DFT results

DFT-PBEsol predicts that 2H-SiC (P6₃mc) (at 2 GPa) has a volume change of -0.877 %.
DFT-PBEsol gives 1T-PdTe₂ (at 0.5 GPa) a volume change of -0.720 %.
DFT-PBEsol gives AlB2-type NbB₂ (P6/mmm) (at 2 GPa) a volume change of -0.651 %.
DFT-PBEsol predicts that Ruddlesden-Popper Ba2SnO4 (I4/mmm) (at 4.5 GPa) has a volume change of -3.660 %.
DFT-PBEsol gives ZnO (at 12 GPa) a volume change of -6.734 %.
DFT-PBEsol predicts that L10 TiAl (at 2 GPa) has a volume change of -1.591 %.
DFT-PBEsol gives wurtzite ZnTe (at 4.5 GPa) a volume change of -7.267 %.